Crystal	Symmetry	System	Method	Remark	Result
pre-reactive complex in the gas-phase reaction of RhF6 with (CH3)3CNH2 forming Rh((CH3)3CNH)F5 and HF	-	S = 3/2	ωB97X-D3(BJ)	-	ΔS with respect to the free reactants at 298 K and 1 bar -136.0 J/(mol K); Hirshfeld partial charge summed over the first reactant's atoms -0.66 e; net spin population on the first reactant fragment 2.02
reaction Al(CH3CH(CH2)CH3)2* + Ni(tmeda)Cl2* → Al(CH3CH(CH2)CH3)2Cl* + Ni(tmeda)Cl* on Al/Ni-terminated NiAl(110)	-	tmeda: tetramethylethylenediamine	optB88-vdW//rev-vdW-DF2	this method puts whole depositions too far uphill	reaction energy relative to isolated adsorbed species, without coadsorbate interactions -1.13 eV
clean (111) facet of bixbyite-structured In2O3	-	Hf atom (bonded to 4 N, and to O of the surface) of intact adsorbed Hf(NMe2)4, surface coverage 0.56 nm⁻²	PBEsol ΔSCF on r2SCAN+rVV10 geometries	not checked against measurements; less sure for a transition metal in a compound	ΔE_b(Hf 4f7/2) with respect to Hf with 4 N nearest neighbors in gaseous Hf[N(CH3)2]4 0.72 eV
gaseous MnMe(CO)4	-	name: tetracarbonyl(methyl)manganese	B2GP-PLYP-D3(BJ)//ωB97X-D3(BJ)	not checked against measurements; spin-contaminated; this method's vertical and adiabatic electronic energies are in an impossible order, so at least one is poor	EA_ad 1.82 eV
the aqueous cleavage of the Zr-N bond of Zr(OH)3-NHZr(OH)3 (a cluster model of the oxidised surface of a nitride of Zr) by acid hydrolysis with H3O⁺	-	3 further explicit waters, etchant at 1 mol/L, hydrolysis	ωB97M-V/SMD//B3LYP-D4	this method missed its lab check; includes the metal's uptake of water; the metal may hold too few waters; forms with a further bridge, which can be much lower, were left out	E_elec(PC) rel. to isolated reactants -293.3 kJ/mol
amorphous Si3N4 with 4.3 NH2 and 4.3 NH per nm²	-	etch step (*N)2(*NH)SiF + HF(g) + HF(g) → (*N)(*NH)SiF2 + *NH + HF(g) (HF breaking the Si-N back bond (to *N), with a second HF as the proton's relay), at the Si that starts bonded to F at 1.61, N at 1.70, N at 1.78 and N at 1.82 Å, whose 1.78 Å bond breaks, 1.16 nm² cell	transition-state theory on rev-vdW-DF2//r2SCAN+rVV10	r2SCAN+rVV10 missed its lab check on barriers; a higher saddle may lie on the way; a proton is already shared or passed in the adsorbed state; its edge-sharing tetrahedra may be unusually reactive; one patch of a glass that a learned potential made; one site of one small amorphous model; the surface is metastable, as it has a lower form	log10(k/s⁻¹) for barrier crossing from the adsorbed state at 25 °C -14.5; log10(k/s⁻¹) for barrier crossing from the adsorbed state at 250 °C -2.7; log10(k/s⁻¹) for barrier crossing from the adsorbed state at 600 °C 3.5
(100) germanium with a 2×1 dimer reconstruction and every dimer atom singly Br-terminated	-	etch step (*Ge)2GeBr2 + H2O(g) → (*Ge)GeBr2(OH) + *GeH (H2O breaking the Ge-Ge back bond; once the site has reacted with 1 Br2), computational cell spanning 1.28 nm² in the surface plane	rev-vdW-DF2//r2SCAN+rVV10	not checked against measurements; includes the strain of a crowded layer; one ligand starts as a bridge to another atom; other bonds change too	reaction energy from separated reactants to product -0.24 eV
clean Si(100)-p(2×2) with buckled dimers	-	one impact of a neutral 50 eV Ne atom, perpendicular impact on a slab at 0 K, lateral offsets of 1.79 Å from an uppermost Si and 0.84 Å from Si lying 1.4 Å below the top, depth positive below the highest host atom	r2SCAN molecular dynamics	one trajectory, not a mean	ΔPE at 17.9 fs 14.59 eV; ΔPE at 19.4 fs 13.83 eV; ΔPE at 47.3 fs 14.44 eV; ΔPE at 101.3 fs 34.43 eV; ΔPE at 299.3 fs 28.05 eV; ΔPE at 542.3 fs 20.61 eV
α-cristobalite SiO2(101) surface with 4.9 single silanol groups per nm²	-	band of the skeletal bend at C bonded to three C and Hf (3 modes per cell) at the reacting site after the step O-H* + Hf(MeCp)2Me(OMe) → O-Hf(MeCp)2(OMe)* + CH4, cell covering 1.6 square nanometres	PBEsol	such values missed their lab check in r2SCAN+rVV10; another conformer than in r2SCAN+rVV10; the product may have lower forms	harmonic vibrational frequency (intensity-weighted average) 615 1/cm
hydroxylated monoclinic HfO2(-111), with 2.3 terminal OH and 2.3 bridging OH per nm²	-	band of the bend of OH bonded to Hf and In (the higher in wavenumber of 2 such; one mode per cell) at the reacting site after the step O-H* + InMe3 → O-InMe2* + CH4, 1.3 nm² cell	PBEsol	such values missed their lab check in r2SCAN+rVV10; another conformer than in r2SCAN+rVV10; noisy force constants; the product may have lower forms	band position (harmonic approximation) 916 1/cm
bare (100) face of Cu	-	one impact of a neutral 25 eV Ar atom, normal incidence, impact parameters 0.95 Å and 1.75 Å to two topmost Cu atoms, T = 0 K	PBEsol molecular dynamics	not checked against measurements; one trajectory, not a mean	maximum depth d_max of Ar below the topmost host atom (negative above it) -0.44 angstrom; maximum recoil energy of any slab atom 9.24 eV
amorphous Si2N2O with 1.7 NH2, 3.4 OH and 3.4 NH per nm²	-	etch step (*N)(*O)2Si(OH) + H2O(g) + H2O(g) → (*O)2Si(OH)2 + *NH + H2O(g) (H2O breaking the Si-N back bond, with a second H2O as the proton's relay), at the Si that starts bonded to O at 1.62, O at 1.63, O at 1.63 and N at 1.71 Å, whose 1.71 Å bond breaks, 1.18 nm² cell	r2SCAN+rVV10	one patch of a glass that a learned potential made; one site of one small amorphous model; the surface is metastable, as it has a lower form	E_HOMO − E_vac of the slab before reaction -5.75 eV; position of the slab's lowest empty level prior to reaction, with the vacuum level set to zero -1.30 eV; difference in outward supercell dipole between the transition state and the starting surface (TS minus surface) 0.17 e Å; q_Hirshfeld(reacting N, TS) -0.33 e
Hf(CH3)2(NH3)Cp2 adsorbed on Hf/N-terminated HfN(100)	-	-	r2SCAN+rVV10//rev-vdW-DF2	the same calculation in rev-vdW-DF2 missed its lab check; an adsorbate's ring lies on the surface, and has nearly left its metal	formation energy relative to Hf(s), CH4(g), NH3(g) and H2(g) 8.69 eV
unmodified tantalum (110)	-	ordered monolayer of the phosphonic acid C11H26NO3P (R-PO(OH)2 → RPO3H* + ½ H2, R = 11-aminoundecyl), 4.35 molecules/nm², 1 per cell	r2SCAN+rVV10 on rev-vdW-DF2 geometries	this kind of calculation missed its lab check; such changes were mostly too negative	coating-induced work function change -2.23 eV
GaAl3P4	P-43m	tin replacing phosphorus, ordered alloy	DD-RSH-CAM	a charge may not be stable; this method missed its lab check	double donor level (2+/+) above E_v 0.18 eV; double donor level (2+/+) below E_c 2.28 eV
the third intermediate in the aqueous cleavage of the In-O bond of In(OH)2(H2O)-OSi(OH)3 (a cluster model of a silicate of In) by H2O2 (keeping its O-O bond)	-	3 further explicit waters, etchant at 1 mol/L, a path on which the metal first binds the new group; at this point: with the bond whole and a new group other than water on the metal	ωB97M-V/SMD//B3LYP-D4	-	Wiberg bond index of the In–O bond to the leaving group 0.23; net atomic charge of the indium centre from intrinsic atomic orbitals 1.57 e; net atomic charge of the leaving O from IAO population analysis -0.89 e
CH3CHCHC(ads) → CH3CCHC(ads) + H(ads) on the Rh(100) surface	-	-	RPBE//rev-vdW-DF2	not checked against measurements	reaction energy relative to isolated adsorbed species, without coadsorbate interactions 0.31 eV
amorphous indium gallium zinc oxide with an atomic ratio of In:Ga:Zn = 1:1:2	-	Ga atom (neighbours O at 1.83, 1.84 and 1.85 Å; H at 1.63 Å; nearest metal Ga at 3.07 Å; 1.63 Å from the defect) at an O vacancy holding one H (charge +1; as H on metal; the missing O was bonded to 1 In, 1 Ga and 2 Zn; nearest metals Ga at 1.8 Å, Zn at 2.2 Å, In at 2.5 Å, Zn at 2.9 Å and Ga at 3.2 Å)	r²SCAN	such values missed their lab check; a learned potential made the glass	C_Q(⁷¹Ga) 10.9 MHz; electric field gradient asymmetry parameter 0.79
single Ag atom adsorbed at a close-packed step of V(110)	-	-	PBEsol	the same calculation in r2SCAN+rVV10 missed its lab check on barriers	upper-terrace diffusion barrier (hopping) 0.208 eV; step-edge diffusion barrier (hopping along the step's foot) 0.200 eV; step-descent barrier by hopping, from the upper step edge 0.648 eV; ES barrier for descent by hopping, E_saddle(step) − E_saddle(terrace) 0.596 eV; step-descent barrier by exchange, from the upper step edge 0.615 eV; ES barrier for descent by exchange, E_saddle(step) − E_saddle(terrace) 0.564 eV
a single Nb adatom on Pd(111)	-	-	PBEsol	-	closest Pd separation at the energetically most favourable adsorption site 2.30 angstrom; vertical adatom height in the most favourable adsorption site, referenced to the clean surface's outermost atom 1.52 angstrom; Bader charge at the most stable site 1.16 e; magnitude of the Hirshfeld atomic spin population N↑ − N↓ of the adatom at the minimum-energy site 0.00 μB; E_hcp − E_fcc -0.057 eV
amorphous indium gallium zinc oxide with an atomic ratio of In:Ga:Zn = 1:1:4	-	In atom (bonded to 5 O; 3.29 Å from the defect) at interstitial H (charge -1; as H on metal; nearest metals Zn at 1.7 Å, In at 2.0 Å, Zn at 2.8 Å, In at 3.3 Å and Zn at 3.4 Å)	HSE06 on r2SCAN geometries	such values missed their lab check, which had only other elements; a learned potential made the glass; usually not the lowest form at this charge; the sign means little, as η is near 1	C_Q(¹¹⁵In) -181 MHz
the reaction IrF* → Ir* + F* on Ir(111) precovered with 3.9 N per nm²	-	1.03 nm² cell	rev-vdW-DF2	-	iridium-fluorine distance in the activated complex (bond being broken) 2.15 angstrom; ν_imag of the transition state (magnitude, slab frozen) 79 1/cm; Bader charge on the adsorbate in the transition state (net) -0.30 e; ΔE_ZPE‡ for the forward reaction -0.02 eV
parallel bilayer of H-WTe2 on GaS sliding from AbbA BcB to AbbA CaC stacking	-	stacking sequence read from the bottom up, capital letters denote anions, lattice-matched by strain	HSE06-D3(BJ) on r2SCAN+rVV10 geometries	not checked against measurements	change in the electrostatic potential step (top vacuum minus bottom vacuum) 46.0 mV; switchable vertical polarization in 2D (half the absolute difference in areal dipole density between the two states) 0.204 pC/m
amorphous In-Zn oxide (In:Zn = 2:1)	-	In atom (bonded to 6 O at 2.10 to 2.26 Å), defect-free, quenched sample 5	LAK on r2SCAN geometries	such values missed their lab check, which had only other elements; a learned potential made the glass	C_Q(¹¹⁵In) -173 MHz
InSb (F-43m) with C on 6.25% of the In sites (9.0×10²⁰ cm⁻³)	-	periodic array of neutral dopants, at the undoped r2SCAN+rVV10 lattice, site symmetry -43m	r²SCAN	not checked against measurements	mean bond distance between the carbon atom and its first neighbours 2.350 angstrom; C displacement from the substitutional site 0.00 angstrom; avg. NN bond length of the replaced host atom (undoped) 2.824 angstrom
diffusion of the pair of substitutional Mg and a vacancy on Si sites along the Σ11 (113)[1-10] symmetric tilt grain boundary in fluorite NiSi2	-	-	r²SCAN	not checked against measurements	E_m along [1-10] 2.18 eV; E_m along [33-2] 3.10 eV; migration barrier along the easiest direction, referenced to bulk 0.80 eV; migration barrier in the easiest direction minus the bulk's, plus the segregation energy -0.33 eV
O/Ru(0001) at θ = 1/4 ML, hcp hollow sites, (2×2)	-	band of the C-H stretch of CH3 bonded to three Ru (the higher in wavenumber of 2 such; one mode per cell) at the reacting site after the step AlMe3 → AlMe2* + Me*, cell covering 1.0 square nanometres	r2SCAN+rVV10	the product may have lower forms	avg. bond length (stretching bonds) 1.097 angstrom; longitudinal Cartesian force constant between the bonded atoms 29.4 eV/Å²
N(CH3)3* dissociation to CH3N(CH2)CH3* + H* on the (110) face of Al-terminated D0₂₃ (ZrAl3-type) ZrAl3	-	-	rev-vdW-DF2	not checked against measurements	reaction energy relative to isolated adsorbed species, without coadsorbate interactions -0.19 eV
amorphous Ga-Zn mixed oxide with a molar Ga-to-Zn ratio of 1:5	-	Zn atom (bonded to 4 O; 3.84 Å from the defect) at interstitial H (charge +1; as a hydroxyl; nearest metals Zn at 2.3 Å, Zn at 2.4 Å, Zn at 2.4 Å, Ga at 2.6 Å and Zn at 3.1 Å)	r²SCAN	such values missed their lab check; a learned potential made the glass; includes a lasting rearrangement of the glass	⁶⁷Zn NQCC (C_Q) 17.7 MHz; electric field gradient asymmetry parameter 0.60
ZrSi2	Cmcm	Pt migration by the interstitial mechanism, axes c < a < b	PBEsol on r2SCAN geometries	not checked against measurements	in-plane migration barrier, (010) plane 2.54 eV; upper bound on the 3D migration barrier 5.12 eV; transition-state solution energy of Pt, highest saddle, vs. elemental bulk Pt 2.09 eV
gaseous InH3(AsH3)	-	name: (arsine)trihydridoindium	ωB97M-V//ωB97X-D3(BJ)	-	arsenic 4p content of the orbital containing the added electron in the rearranged negative ion 61 %; hydrogen 1s content of the orbital containing the added electron in the rearranged negative ion 18 %; indium 5p content of the orbital containing the added electron in the rearranged negative ion 15 %; RMS radius of the excess-electron orbital in the rearranged anion 2.4 angstrom
fourth intermediate in the aqueous cleavage of the Si-N bond of Si(NH2)2(OH)-N(SiH3)2 (a cluster model of silicon nitride) by F⁻ with NH4⁺	-	3 further explicit waters, etchant at 1 mol/L, its parts already together, associative path; at this point: adduct	B3LYP-D4/C-PCM	-	distance between the central Si and the leaving N 2.076 angstrom; Si–F distance to the incoming group 1.731 angstrom; angle subtended at the central atom by the added group and the leaving group 88 degrees